{"compound": "AgRa", "space_group": "Cmcm", "method": "DFT-r2SCAN", "average volume per atom [A^3/atom]": 39.3}
{"compound": "ordered In0.875Ga0.125P", "space_group": "F-43m", "method": "AMSET without the carriers' screening of phonons (r²SCAN's bands fitted to HSE06's, with spin-orbit coupling)", "POP share of the total hole scattering rate at 300 K (pure crystal) [%]": 85, "ratio of the maximum p-type power factor along the best axis to the worst-axis power factor at the same carrier concentration (AMSET, 300 K)": 1.0, "maximum p-type power factor along the best axis at 300 K from AMSET [μW/(cm K²)]": 21.0, "σ (p = 10¹⁹ cm⁻³, 300 K, AMSET) [S/cm]": 108, "hole mobility at p = 10¹⁹ cm⁻³ and 300 K (AMSET) [cm²/(V s)]": 67}
{"compound": "murdochite-type MnNi6O8", "method": "r²SCAN+U+rVV10", "density [g cm⁻³]": 6.20, "energy above the convex hull of competing phases [meV/atom]": 7}
{"compound": "rutile F2Ni", "method": "r²SCAN+U", "magnetic moment [μ_B/atom]": 0.00}
{"compound": "InK3Nd4Te8", "space_group": "R-3m", "system": "temperature: 300", "method": "r²SCAN+rVV10", "κL along the highest-κ direction at 300 K (r2SCAN, BTE) [W/(m K)]": 1.46, "mean κ_lat at 300 K with no phonon–isotope scattering (r2SCAN phonon BTE) [W/(m K)]": 1.32, "four-phonon contribution to the total scattering rate of heat-carrying phonons at 300 K (dispersion-corrected r2SCAN) [%]": 20, "phonon mean free path at which the normalized cumulative κL reaches 0.5 (BTE with r2SCAN, T = 300 K) [nm]": 10.5, "BTE-calculated LTC along the a axis at 300 K using r2SCAN [W/(m K)]": 1.46, "lattice thermal conductivity along the b axis at 300 K (BTE, r2SCAN) [W/(m K)]": 1.46}
{"compound": "GeSbTe", "space_group": "P-3m1", "method": "r²SCAN+rVV10", "bulk modulus B0 [GPa]": 24}
{"compound": "YRuO4", "space_group": "P21/c", "method": "HSE06, on the structure from r²SCAN", "electronic contribution to the dielectric constant": 7.10}
{"compound": "Ca2O8Ti3", "space_group": "R-3m", "system": "(10-11) slab", "method": "DFT-r2SCAN", "specific surface energy [J/m2]": 1.00}
{"compound": "LaNO2Ti", "space_group": "I2_12_12_1", "method": "DFT-r2SCAN", "average volume per atom [A^3/atom]": 12.3}
{"compound": "Y15Bi4Mg5AsSe15", "space_group": "Pmm2", "method": "r²SCAN+rVV10", "bulk modulus B0 [GPa]": 73}
{"compound": "ordered Bi2Se1.5S1.5", "space_group": "Pmc2_1", "method": "Kwant, on bands from HSE06 with spin-orbit coupling", "peak forward tunneling current density [log₁₀ of A/cm²]": -2.5, "zero-bias specific tunnel resistance [log₁₀ of Ω cm²]": 0.2, "tunnelling current at a reverse bias of 0.3 V [log₁₀ of A/cm²]": 1.9}
{"compound": "Cl4HgK2", "space_group": "Cmmm", "method": "r²SCAN+rVV10", "density [g cm⁻³]": 3.07, "energy above the convex hull of competing phases [meV/atom]": 45, "cohesive energy [eV per atom]": 2.77}
{"compound": "Ge2Zn3", "space_group": "R-3c", "method": "DFT-r2SCAN", "average volume per atom [A^3/atom]": 17.6}
{"compound": "Be15LiPd2", "space_group": "P3m1", "method": "DFT-r2SCAN", "ΔHf [eV per atom]": -0.19}
{"compound": "V6ON5", "space_group": "P-62m", "method": "DFT-r2SCAN", "intrinsic resistivity at 300 K [micro-ohm cm]": 11.7}
{"compound": "K4Cu3O2(BO3)", "space_group": "Pnma", "method": "r²SCAN+U", "bulk modulus B0 [GPa]": 32}